Simulation summary

We ran revTPSS on intermetallic ScRhPt2 (P4/mmm) (+2% uniaxial strain along [100]) and found that its DOS near E_F (about ±0.2 eV) is 0.811 states/eV per atom, its Fermi-surface average of v_F is 4.312 10⁵ m/s, its E(ε) − E(0) is 3.923 meV atom⁻¹ and its uniaxial stress σ (positive in tension) is 4.415 GPa.
We ran HSE06 hybrid DFT on cubic perovskite OsBaO3 (remark: without LO-TO splitting) and found that its highest optical phonon frequency at Γ is 579 1/cm.
We ran GGA-PBEsol on magnesium hafnium nitride (MgHfN2) (R-3m) (at 5 GPa) and found that its calculated band gap E_g is 1.1 eV.
When ilmenite-type zinc metatitanate (R-3) (+0.75% uniaxial strain along [0001]) is calculated with rigid-ion Morse (force field), the E(ε) − E(0) is 0.448 meV atom⁻¹ and the uniaxial stress σ (positive in tension) is 1.848 GPa.